First-principles data

Calculations on the aqueous cleavage of the Si-Ge bond of Si(GeH3)(OH)2-GeH3 (a cluster model of SiGe) by HF (3 further explicit waters, etchant at 1 mol/L, associative path) with ωB97M-V/SMD//B3LYP-D4 (remark: this method missed its lab check; ωB97M-V's barriers for Ge and SiGe are far above those from measured etch rates) yield a gas-phase electronic component of the free-energy barrier at 25 °C of 23.4 kJ mol⁻¹, a continuum solvation contribution to the Gibbs energy of activation at 25 °C of -26.1 kJ mol⁻¹, a ZPE contribution to ΔG‡ at 25 °C of 2.6 kJ mol⁻¹, a thermal enthalpy term ΔH‡_therm of the Gibbs energy of activation at 25 °C of -1.7 kJ mol⁻¹ and an entropic contribution (−TΔS‡) to the Gibbs free energy of activation at 25 °C of 55.4 kJ mol⁻¹.
With PBE0-D3(BJ)//ωB97X-D3(BJ), we obtain for gas-phase negative ion formation via e⁻ + H2S2 → HSS + H⁻ (parent molecule: disulfane) (remark: not checked against measurements) a 0 K thermochemical limit for the reaction of 2.38 eV.
Calculations on an In atom (bonded to 6 O; to 5 O without the defect; 3.42 Å from the defect) at interstitial H (charge -1; as a hydroxyl; nearest metals Ga at 2.3 Å, In at 2.7 Å, In at 2.7 Å, Zn at 3.1 Å and In at 3.2 Å) in amorphous In-Ga-Zn oxide (In:Ga:Zn = 3:1:2) with DFT-r2SCAN (remark: not checked against measurements; a learned potential made the glass; metals trap two of the electrons, and in HSE06 such forms are almost never as stable as charge +1; includes a lasting rearrangement of the glass; without the cell's charged background, about 0.2 eV higher per unit of positive charge; with the core hole its sign may differ) yield an In 1s binding energy shift without final-state effects, relative to the In average in the defect-free film of -0.62 eV and a defect-induced initial-state shift in the In 1s binding energy of the same atom of -0.55 eV.
With r2SCAN-D4//ωB97X-D3(BJ), we obtain for the gas-phase dissociative ionization e⁻ + Se(NH2)(NEtMe) → Se(NEtMe)⁺ + NH2 + 2 e⁻ (remark: not checked against measurements) a 0 K thermochemical limit for the reaction of 9.60 eV.
With transition-state theory on optB88-vdW//r2SCAN+rVV10, we obtain for the reaction [C6H5N]H* + Hf(NMe2)4 → [C6H5N]Hf(NMe2)3* + HNMe2 (Hf(NMe2)4 = tetrakis(dimethylamido)hafnium) at a full inhibitor layer of aniline (bound by aniline → C6H6N* + ½ H2; 4.5 per nm²), less one molecule per cell, on clean (100)-oriented TiN surface (1.78 nm² periodic slab, gas held at 10 Pa) (remark: not checked against measurements; from a constrained structure, not a true saddle; with estimated vibrations) a log₁₀ of the net reaction rate per surface site (s⁻¹) at 150 °C, side reactions ignored of -15.4, a log₁₀ of the net reaction rate per surface site (s⁻¹) at 250 °C, side reactions ignored of -12.9 and a log₁₀ of the net reaction rate per surface site (s⁻¹) at 350 °C, side reactions ignored of -11.6.
Calculations on a single Ir adatom at a B step (with a triangular microfacet), with Ti in every second site of its edge, of Ir(111) with transition-state theory on r2SCAN+rVV10 (remark: this method missed its lab check on barriers; the adatom is metastable, as it's lower once it enters or rearranges the surface; the program warned about an electronic state; the added element's arrangement is assumed; the prefactor is assumed, and may be tenfold off) yield a rate constant k(25 °C) per path for descent of the step by the exchange mechanism of 6e+10 s⁻¹ and a rate constant k(100 °C) per path for descent of the step by the exchange mechanism of 1.3e+11 s⁻¹.
With LAK on r2SCAN geometries, we obtain for a Zn atom (bonded to 5 O at 1.91 to 2.19 Å) in amorphous In-Ga-Zn oxide (In:Ga:Zn = 1:1:4) (defect-free, quenched sample 3) (remark: such values missed their lab check; a learned potential made the glass) a C_Q(⁶⁷Zn) of -16.1 MHz.
With DFT-r2SCAN, we obtain for an O atom (bonded to 1 In and 2 Zn at 1.88 to 2.10 Å) in a-In-Zn-O (cation ratio In:Zn = 2:1) (no defects, quench #1) (remark: such values missed their lab check; a learned potential made the glass) a ¹⁷O NMR quadrupolar coupling parameter C_Q of 4.15 MHz and an asymmetry parameter of the nuclear quadrupole interaction of 0.74.
With RPBE + dilute-defect thermodynamics with r2SCAN vibrations, we obtain for an Al_Rh center in AlRh [Pm-3m, cubic] (remark: not checked against measurements) a log₁₀ of the thermal-equilibrium defect concentration per lattice site at 400 °C at exact stoichiometry of -20.5, a log10 of the equilibrium defect site fraction (per lattice site) at 400 °C, 0.2 at.% Al excess of -11.0 and a log10 of the equilibrium defect site fraction (per lattice site) at 400 °C, 0.2 at.% Rh excess of -29.9.
Calculations on wurtzite AlN with Zn on 16.7% of the cation sites and Zr on 16.7% of the cation sites ((0001) film at -1% biaxial strain, one quasi-random Al32Zn8Zr8N48 cell) with DFT (LDA) (remark: the same calculation in r2SCAN+rVV10 missed its lab check) yield a high-frequency relative permittivity ε∞ perpendicular to c of 5.68 and an ε∞ (E ∥ c) of 5.91.
Calculations on Mo(CH2CHCH2)(CH2CHCH)(ads) on Mo(110) with RPBE//rev-vdW-DF2 (remark: the same calculation in rev-vdW-DF2 missed its lab check; some starts fell apart, so it may be short-lived) yield an E_form (ref. Mo(s), CH4(g), H2(g)) of 6.17 eV.
Calculations on the reaction H2* → 2 H* on Si-terminated tetragonal MoSi2(112) precovered with 14.5 O per nm² (in-plane cell area 1.24 nm²) with optB88-vdW//rev-vdW-DF2 (remark: not checked against measurements; the surface itself rearranges; the layer has a lower arrangement that the search missed; may include a further rebuilding of the surface) yield a ΔE_rxn (species adsorbed separately) of -1.24 eV.
With harmonic transition-state theory on rev-vdW-DF2, we obtain for the reaction RuCp2* → Ru(cyclo[CCHCHCHCH])(Cp)* + H* on Ru(0001) precovered with 1.3 (Cp) per nm² (1.59 nm² cell) (remark: this method missed its lab check on clean surfaces' barriers; any barrier to entering the layer is left out; may be too fast, as any rise to the separated fragments isn't counted) a log10 of the reactive sticking coefficient at 300 °C, neglecting site blocking by the layer of 0.0.
With harmonic transition-state theory on r2SCAN+rVV10//rev-vdW-DF2, we obtain for Si3H8* → SiH3SiH2* + SiH3* on Ru/Si-terminated RuSi(110) with the CsCl structure (remark: the same calculation in rev-vdW-DF2 missed its lab check on barriers; a bond is so stretched that an adsorbate may be little more than its pieces; the barrier may be too low, as DFT didn't follow the whole path; it probably has a faster way to split) a log10 kb (s⁻¹ per site, unit coverages) at 300 °C of 1.8.
Calculations on MoO2Cl2 adsorbed on a full inhibitor layer of butyltrihydroxysilane (bound by Si(nBu)(OH)3 + H* → SiC4H11O2* + H2O; 2.8 per nm²), less one molecule per cell, on amorphous SiO2 with 4.1 OH per nm² (1.45 nm² cell, gas at 10 Pa) with transition-state theory on r2SCAN+rVV10 (remark: not checked against measurements; one patch of a glass that a learned potential made; the slab has a lower form; with estimated vibrations) yield a log10 θ_mol,eq (fractional, non-reactive) at 400 °C of -6.3.
Calculations on an O atom (bonded to 1 In and 2 Ga; 3.49 Å from the defect) at interstitial H (charge +1; as a hydroxyl; nearest metals Zn at 2.4 Å, Zn at 2.5 Å, Zn at 2.7 Å, Ga at 3.1 Å and Ga at 3.1 Å) in non-crystalline In–Ga–Zn oxide with [In]:[Ga]:[Zn] = 1:2:1 with DFT-r2SCAN (remark: such values missed their lab check; a learned potential made the glass; the sign means little, as η is near 1) yield a ¹⁷O NMR quadrupolar coupling parameter C_Q of 3.12 MHz and an asymmetry parameter of the nuclear quadrupole interaction of 0.98.